DFT results

Within r2SCAN+rVV10, the (0 0 1) surface of bismuth scandium sulfide BiSc3S6 [C2/c] (against: Si) is found to have an ionization energy (IE) calculated with a semilocal XC functional of 5.66 eV and a depth of the conduction band minimum below the vacuum level in semilocal DFT of 3.75 eV.
Within r2SCAN+rVV10, the (1 0 1) surface of Cu2HgSiTe2Se2 [C2] is found to have an ionization energy (IE) calculated with a semilocal XC functional of 4.99 eV and a depth of the conduction band minimum below the vacuum level in semilocal DFT of 4.62 eV.
Within r2SCAN+rVV10, the (1 0 0) surface of natisite-type lithium titanium silicate is found to have an ionization energy (IE) calculated with a semilocal XC functional of 6.41 eV and a depth of the conduction band minimum below the vacuum level in semilocal DFT of 2.56 eV.
The (100) surface of KAlF4 [P21/m] (atoms: as cut) was studied in r2SCAN+rVV10, where its ionization energy (IE) calculated with a semilocal XC functional equals 5.13 eV and its depth of the conduction band minimum below the vacuum level in semilocal DFT equals -2.87 eV.
Within r2SCAN+rVV10, the (0001) surface of ilmenite-type cadmium metagermanate (atoms: as cut, against: water) is found to have an ionization energy (IE) calculated with a semilocal XC functional of 4.38 eV and a depth of the conduction band minimum below the vacuum level in semilocal DFT of 2.04 eV.
Within r2SCAN+rVV10, the (1 1 0) surface of gadolinium zirconate pyrochlore (atoms: as cut, against: CdTe) is found to have an ionization energy (IE) calculated with a semilocal XC functional of 5.71 eV and a depth of the conduction band minimum below the vacuum level in semilocal DFT of 2.24 eV.
Within r2SCAN meta-GGA, the (1 0 0) surface of gallium aluminum nitride Ga2AlN3 [Cmc21] is found to have an ionization energy (IE) calculated with a semilocal XC functional of 6.23 eV and a depth of the conduction band minimum below the vacuum level in semilocal DFT of 3.04 eV.
Within r2SCAN+rVV10, the (1 1 -2) surface of rubidium lithium tin oxide RbLiSnO2 [C2/m] (remark: a learned potential puts a cut that couldn't be used 0.09 J/m² lower) is found to have an ionization energy (IE) calculated with a semilocal XC functional of 3.12 eV and a depth of the conduction band minimum below the vacuum level in semilocal DFT of 1.26 eV.